DFT results

crystal	system	functional	remark	infrared intensity (per cell, field normal to the surface) [km/mol]
α-cristobalite SiO2(101) with 4.9 single silanols per nm²	band of the Si-O stretch of O bonded to Hf and Si (mixed with the Hf-O stretch of O bonded to Hf and Si; one mode per cell) at the reacting site before the step Hf-O-H* + InMe3 → Hf-O-InMe2* + CH4 (earlier: HfCl4 binds at O-H and loses Cl as HCl, then H2O replaces the grafted group's Cl with OH, releasing HCl (three times)), 1.6 nm² cell	rev-vdW-DF2	not checked against measurements	360